Computed values

Task: estimate the r2SCAN+rVV10 shifted to the HSE06 gap result for C15H15O2RuS (P-1).
Answer: refractive index at 589 nm (at 47° from a) 1.84, refractive index at 589 nm (at 34° from b) 1.97 and refractive index at 589 nm (at 20° from c) 2.10

Task: estimate the r2SCAN+rVV10 shifted to the HSE06 gap result for Sn6GeF16 (C2/c).
Answer: refractive index at 589 nm (along b) 1.79, refractive index at 589 nm (at 10° from a) 1.81 and refractive index at 589 nm (at 11° from c) 1.85

Task: estimate the r2SCAN+rVV10 shifted to the HSE06 gap result for Tl2BeSiTe4 (I-42m).
Answer: refractive index at 589 nm (across c) 3.91 and refractive index at 589 nm (along c) 4.30

Q: What does r2SCAN+rVV10 shifted to the HSE06 gap give for GaCl4 (C2/m)?
A: The refractive index at 589 nm (along b) is 1.64, the refractive index at 589 nm (at 9° from c) is 1.71 and the refractive index at 589 nm (nearly perpendicular to the bc plane) is 1.87.